First-principles data

Within r2SCAN+rVV10, tetragonal (P42/nmc) Hf0.5Zr0.5O2 with uncompensated vacancies on 1.56% of the O sites (clamped to the polar phase's (001) plane at -2% biaxial strain, in its own lowest orientation, one quasi-random Hf16Zr16O63 cell) is found to have an effective coordination number of Hf of 6.5, a mean bond length around Hf of 2.133 Å, an effective coordination number of Zr of 6.5, a mean bond length around Zr of 2.148 Å, an effective coordination number of O of 3.3 and a mean bond length around O of 2.140 Å. the reaction Ti(NH3)I3* → Ti(NH3)I2* + I* on N/Ti-terminated TiN(100) was studied in rev-vdW-DF2 (remark: this method puts whole depositions too far uphill), where its reaction energy relative to isolated adsorbed species, without coadsorbate interactions equals 0.62 eV. Within r2SCAN+rVV10 on rescaled r2SCAN geometries, the bound N–vacancy pair, with the vacancy on the Ti site, in titanium monoaluminide (TiAl) (space group P4/mmm, No. 123) (N coordination: 2 Al + 3 Ti, vacancy E_f included, N ref.: NH3 with H2 evolved, Ti ref.: pure element) (remark: not checked against measurements; run without spin, though r2SCAN would give the crystal moments; a site further from the vacancy may bind it more) is found to have a solution energy E_sol excluding zero-point energy of 0.67 eV and a solution energy including r2SCAN zero-point energy of 0.25 eV. Within r2SCAN meta-GGA, a P_Al center in zincblende aluminium arsenide (net charge +2 e) is found to have an interatomic separation r(P-As) for the 4 As atoms closest to P of 2.38 Å and a longitudinal force constant ΦL(P–As) for the 4 As atoms nearest to P of 4.6 eV/Å².